Simulation summary

| Formula | Symmetry | Functional | Result |
|---|---|---|---|
| tetragonal BaSrAg2Te2F2 | P4mm, tetragonal | PET-MAD-S 1.6 (machine-learned potential) | Hill shear modulus 22.32 GPa; modulus of elasticity (Hill average) 58.06 GPa; C11 94.09 GPa; C12 28.12 GPa; C13 37.38 GPa; C33 54.47 GPa |
| trigonal W2VSe4Te2 | P3m1, trigonal | rVV10 | magnetization M 0.11 μB/atom |